Calculated properties

When Mg impurity at the bcc-Mo Σ13(510)[001] STGB (one impurity atom per 0.76 nm²) is calculated with PBEsol (remark: only its sign in r2SCAN was checked against measurements), the Rice-Wang ΔW<sub>sep</sub> per solute, most favorable free-surface site on either side of the fracture (< 0 embrittling) is -1.54 eV.
We ran PBEsol on In solute at the Σ5(210)[001] STGB in fcc Cu (one impurity atom per 0.86 nm²) (remark: only its sign in r2SCAN was checked against measurements) and found that its Rice-Wang ΔW<sub>sep</sub> per solute, most favorable free-surface site on either side of the fracture (< 0 embrittling) is -0.48 eV.
We ran RPBE on F solute at the Σ5(210)[001] STGB in fcc Ir (one impurity atom per 0.83 nm²) (remark: only its sign in r2SCAN was checked against measurements; a lower, rearranged form isn't counted; the fracture surfaces are metastable) and found that its Rice-Wang embrittlement energy per solute atom, signed negative for embrittlers and positive for cohesion enhancers, solute not redistributed after cleavage is -2.70 eV.
When Rh(H) Σ11 (113)/[1-10] symmetric tilt grain boundary, fcc Rh host with H at the boundary (one impurity atom per 0.84 nm²) is calculated with PBEsol (remark: only its sign in r2SCAN was checked against measurements), the Rice-Wang ΔW<sub>sep</sub> per solute, most favorable free-surface site on either side of the fracture (< 0 embrittling) is -0.63 eV.